{"formula": "SiNF", "sg": "Pca21", "xc": "HSE06", "theoretical minimum vertical gap between the valence and conduction bands [eV]": 7.34}
{"formula": "ZnAlAsSe", "sg": "R3m", "xc": "HSE06", "theoretical minimum vertical gap between the valence and conduction bands [eV]": 2.48, "theoretical band gap with SOC [eV]": 2.36}
{"formula": "GaAsSe", "sg": "R-3m", "xc": "HSE06", "theoretical minimum vertical gap between the valence and conduction bands [eV]": 1.28, "theoretical band gap with SOC [eV]": 1.25}
{"formula": "HfTe3O8", "sg": "Ia-3", "xc": "r2SCAN", "theoretical minimum vertical gap between the valence and conduction bands [eV]": 4.41}
{"formula": "Eu2B2O5", "sg": "P21/c", "xc": "HSE06", "theoretical minimum vertical gap between the valence and conduction bands [eV]": 2.22, "theoretical band gap with SOC [eV]": 2.01}
{"formula": "Cs2AgTaTeS3", "sg": "Cc", "xc": "HSE06", "theoretical minimum vertical gap between the valence and conduction bands [eV]": 3.12, "theoretical band gap with SOC [eV]": 2.84}
{"formula": "AgTaSiO5", "sg": "C2/c", "xc": "HSE06", "theoretical minimum vertical gap between the valence and conduction bands [eV]": 4.36, "theoretical band gap with SOC [eV]": 4.16, "density [g/cc]": 6.47, "energy relative to the most stable decomposition products [meV/atom]": 6}
{"formula": "LiGaZrSn2Ta2O13", "sg": "C2221", "xc": "HSE06", "theoretical minimum vertical gap between the valence and conduction bands [eV]": 4.89, "theoretical band gap with SOC [eV]": 4.89, "density [g/cc]": 7.11, "energy relative to the most stable decomposition products [meV/atom]": 41}
{"formula": "Bi2ThO4S", "sg": "P2/m", "xc": "HSE06", "theoretical minimum vertical gap between the valence and conduction bands [eV]": 2.16}
{"formula": "chalcopyrite CuBTe2", "xc": "HSE06", "theoretical minimum vertical gap between the valence and conduction bands [eV]": 1.89, "theoretical band gap with SOC [eV]": 1.59}
{"formula": "LiNi3O6", "sg": "C2/m", "xc": "r2SCAN", "theoretical minimum vertical gap between the valence and conduction bands [eV]": 0.76}
{"formula": "BeAl10Si5C4N12", "sg": "P3m1", "xc": "HSE06", "theoretical minimum vertical gap between the valence and conduction bands [eV]": 4.31, "density [g/cc]": 3.27, "energy relative to the most stable decomposition products [meV/atom]": 38}
{"formula": "Cs2Na2SnSi11As8P4", "sg": "Pm", "xc": "HSE06", "theoretical minimum vertical gap between the valence and conduction bands [eV]": 2.07}
{"formula": "La2TiO5", "sg": "Pnma", "xc": "HSE06", "theoretical minimum vertical gap between the valence and conduction bands [eV]": 5.26, "theoretical band gap with SOC [eV]": 5.12}
{"formula": "Sr2AgSF3", "sg": "P4/nmm", "xc": "HSE06", "theoretical minimum vertical gap between the valence and conduction bands [eV]": 2.50, "theoretical band gap with SOC [eV]": 2.49}
{"formula": "NaLaOTe", "sg": "P4/nmm", "xc": "HSE06", "theoretical minimum vertical gap between the valence and conduction bands [eV]": 3.25, "theoretical band gap with SOC [eV]": 2.64}
{"formula": "MgBe2Te3", "sg": "Cc", "xc": "HSEsol", "theoretical minimum vertical gap between the valence and conduction bands [eV]": 2.97, "theoretical band gap with SOC [eV]": 2.32, "density [g/cc]": 4.67, "energy relative to the most stable decomposition products [meV/atom]": 45}
{"formula": "Rb2CuTaTe4", "sg": "Fddd", "xc": "HSE06", "theoretical minimum vertical gap between the valence and conduction bands [eV]": 1.87, "theoretical band gap with SOC [eV]": 1.50}
{"formula": "NaLaSb2O7", "sg": "Imma", "xc": "HSE06", "theoretical minimum vertical gap between the valence and conduction bands [eV]": 0.62}
{"formula": "ScZnPO", "sg": "R-3m", "xc": "HSE06", "theoretical minimum vertical gap between the valence and conduction bands [eV]": 1.64, "density [g/cc]": 4.43, "energy relative to the most stable decomposition products [meV/atom]": 116}
{"formula": "two-layer pseudowollastonite (CaSiO3)", "xc": "HSE06", "theoretical minimum vertical gap between the valence and conduction bands [eV]": 6.62}
{"formula": "Zr3Pt3Sb4", "sg": "I-43d", "xc": "HSE06", "theoretical minimum vertical gap between the valence and conduction bands [eV]": 1.37}
{"formula": "InAsSe3", "sg": "P21/m", "xc": "r2SCAN+rVV10", "theoretical minimum vertical gap between the valence and conduction bands [eV]": 0.70}
{"formula": "YZr4O9", "sg": "P1", "xc": "HSE06", "theoretical minimum vertical gap between the valence and conduction bands [eV]": 1.02}
{"formula": "GaAsO4", "sg": "P-421m", "xc": "HSE06", "theoretical minimum vertical gap between the valence and conduction bands [eV]": 2.74}
{"formula": "Sr2MgCl6", "sg": "P-3", "xc": "HSE06", "theoretical minimum vertical gap between the valence and conduction bands [eV]": 6.50}
{"formula": "Li15CuNi4(PO4)8", "sg": "P1", "xc": "r2SCAN+U", "theoretical minimum vertical gap between the valence and conduction bands [eV]": 1.35}
{"formula": "Y2Si2O7", "sg": "Pnma", "xc": "HSE06", "theoretical minimum vertical gap between the valence and conduction bands [eV]": 7.04, "theoretical band gap with SOC [eV]": 7.04, "density [g/cc]": 4.09, "energy relative to the most stable decomposition products [meV/atom]": 11, "measured": "Y2Si2O7 (β, C2/m): density 4.02 g/cm³ (theoretical (X-ray) density)"}
{"formula": "downeyite (SeO2)", "xc": "HSE06", "theoretical minimum vertical gap between the valence and conduction bands [eV]": 5.43, "theoretical band gap with SOC [eV]": 5.04}
{"formula": "CdIn4P4Se", "sg": "R3m", "xc": "HSE06", "theoretical minimum vertical gap between the valence and conduction bands [eV]": 1.25, "theoretical band gap with SOC [eV]": 1.21}
{"formula": "antiperovskite Mg3BiN", "xc": "HSE06", "theoretical minimum vertical gap between the valence and conduction bands [eV]": 1.47, "theoretical band gap with SOC [eV]": 0.80}
{"formula": "YCuP2S6", "sg": "P21", "xc": "HSE06", "theoretical minimum vertical gap between the valence and conduction bands [eV]": 3.35, "theoretical band gap with SOC [eV]": 3.30}